First-principles data

## HgZn3Se2Te2 in R3m, +2% uniaxial strain along [1-100], other dimensions held
PBEsol+D3 results
energy relative to the unstrained cell: 2.555 meV/atom
uniaxial stress, positive in tension: 1.527 GPa